{"formula": "C5H6N2O2S", "sg": "No. 2", "xc": "r²SCAN+rVV10", "bulk modulus [GPa]": 15}
{"formula": "ScZr3Rh12", "sg": "P4/mmm", "xc": "r²SCAN", "bulk modulus [GPa]": 223}